Calculated properties

* CaK2Se2 (space group P-3m1), +1.6% biaxial strain in the (10-10) plane: GLLB-SC calculated lowest direct bandgap 4.789 eV
* Cu2Y2Sr3O5Se2 (space group I4/mmm): r2SCAN orientationally averaged effective hole mass (harmonic average) 1.031 m₀